| crystal | case | functional | remark | transition level above valence band of GaN (-1/-2) [eV] | transition level above valence band of GaN (-2/-3) [eV] |
|---|---|---|---|---|---|
| V_Ga near the SiO2/GaN interface on the polar faces of GaN | 3.3 Å into the GaN from interface 1 (Ga-face (0001) GaN against SiO2), site bonded to 4 N | HISS | one site in one model; not converged with the cell's size; the same calculation in HSE06 missed its lab check | 2.12 | 2.69 |